DFT results

[SevenNet-l3i5 (machine-learned potential)] tetragonal LaCuTe2 in P-42_1m, tetragonal: highest zone-center phonon frequency of the computed cell = 157.2 cm⁻¹